Mo7Tc2Pb (Cmcm) by r2SCAN+rVV10 => formation energy 0.06 eV per atom
TaWTe4 (Pmn21) by r2SCAN+rVV10 => formation energy -0.26 eV per atom
Lu27In7ZrN35 (R3) by DFT-r2SCAN => formation energy -1.62 eV per atom
Ca2CuCl5 (P-1) by r2SCAN+rVV10 => formation energy -2.22 eV per atom